Crystal, Space group, Functional, Remark, Result
NbNi5, Cmmm, r²SCAN, "metallic, and in good metals electrons carry most of the heat", bulk/shear modulus ratio 2.42; speed of longitudinal sound waves 6.14 km s⁻¹; transverse wave speed c_T 3.17 km s⁻¹; average acoustic velocity 3.55 km s⁻¹; Θ_D 468 K; minimum phonon thermal conductivity 1.4 W m-1 K-1
GaSiTe, R-3m, r²SCAN+rVV10 shifted to the HSE06 gap, -, calculated energy difference ΔE (absorption onset minus band gap) 1.27 eV; direct absorption onset at α = 10 μm⁻¹ 2.82 eV; direct absorption coefficient at 589 nm 0.24 per μm; theoretical maximum power conversion efficiency of a 0.5 μm thick solar cell from direct absorption 7.8 %
HgZnTe2, P-4m2, GW (G0W0@r²SCAN), -, calculated band-gap energy 1.04 eV
La2AgZn3, Fmmm, r²SCAN, -, reflectivity for light of wavelength 450 nm 54 %; reflectivity for light of wavelength 550 nm 66 %; reflectivity for light of wavelength 633 nm 67 %; reflectivity for light of wavelength 650 nm 68 %
Y6MnGa2, P-62m, r²SCAN, -, V_zz(Mn) 4.69 ×10²¹ V/m²; η of the EFG at Mn 0.00; magnitude of the Mn quadrupole coupling constant 37.4 MHz; highest nuclear quadrupole resonance frequency of manganese 11.2 MHz; V_zz(Ga) 9.98 ×10²¹ V/m²; η of the EFG at Ga 0.00
MoAs4, C2/c, r²SCAN, -, "Mo 4d orbital occupancy per atom 5.6; molybdenum 4d band centre (filled states only, Fermi level at zero) -2.64 eV; As 4s orbital occupancy per atom 1.6; arsenic 4s band centre (filled states only, Fermi level at zero) -11.95 eV; As 4p orbital occupancy per atom 3.3; arsenic 4p band centre (filled states only, Fermi level at zero) -4.47 eV"
V4AlC3 MAX phase, -, r²SCAN, -, imaginary part of the interband dielectric function at 0.5 eV 24; imaginary part of the interband dielectric function at 0.75 eV 20; imaginary part of the interband dielectric function at 1 eV 30; imaginary part of the interband dielectric function at 1.25 eV 42; imaginary part of the interband dielectric function at 1.5 eV 44; imaginary part of the interband dielectric function at 2 eV 22
K2TmSbTe4, P2/m, r²SCAN+rVV10 shifted to the HSE06 gap, -, "refractive index at 589 nm nearly normal to the ab plane 3.16; refractive index at 589 nm for light polarized at 3° to a 4.28; n (E ∥ b, λ = 589 nm) 4.35"